Simulation summary

orthorhombic NaLi₅H₄At₂ in C222, orthorhombic | DFT-HSE06 (remark: doubtful: it includes the strain energy of another functional's geometry) | energy relative to the composition-weighted average of Na₃H₂At and Li₃H₂At in their I4/mmm forms: 6.756 meV atom⁻¹